DFT results

1. rhombohedral LaAlO3 (space group R-3c), interstitial H, in its lowest form at each charge: DFT-r2SCAN (remark: rough, as the host's stress is far from linear; not checked against measurements) rate of change with pressure of E_T − E_V for the (+1/-1) level 6 meV/GPa, shift per unit pressure of the (+1/-1) trap depth measured from the conduction band edge, E_C − E_T -12 meV/GPa
2. alpha-quartz SiO2 (space group P3221), Ag on Si's site, in its lowest form at each charge: DFT-HSE06 (remark: depends on the cell's size; not checked against measurements) rate of change with pressure of E_T − E_V for the (-1/-2) level -37 meV/GPa, shift per unit pressure of the (-1/-2) trap depth measured from the conduction band edge, E_C − E_T 142 meV/GPa